First-principles data

Calculations on ordered LaY$_{2}$Sn$_{0.5}$Si$_{0.5}$C [I4/mmm, No. 139] with r²SCAN (remark: doubtful: the cell and its end members may not have kept one structure) yield a ΔH$_{mix}$ relative to Y$_{6}$SnSiC$_{2}$ (Fm$\bar{3}$m) and La$_{6}$SnSiC$_{2}$ (Fm$\bar{3}$m) of 42.12 meV per atom.

Calculations on La4Y2SnSiC2 [I4/mmm] with PET-MAD-S 1.6 (machine-learned potential) (remark: doubtful: the cell and its end members may not have kept one structure) yield a ΔH$_{mix}$ relative to Y$_{6}$SnSiC$_{2}$ (Fm$\bar{3}$m) and La$_{6}$SnSiC$_{2}$ (Fm$\bar{3}$m) of 16.30 meV per atom.